Simulation summary

Compound & Space group & Theory & Result \\
\hline
Sc4CuAgGa6 & Fmm2 & r2SCAN & DOS within ~0.4 eV of EF 0.501 states/eV per atom; ω_max(Γ) of the simulation cell 260.5 cm⁻¹ \\
Cd₄SnTe₅ & R3̄m & r2SCAN & wavenumber of the lowest-lying optical phonon at the Brillouin zone centre (negative if imaginary) 28.09 cm⁻¹ \\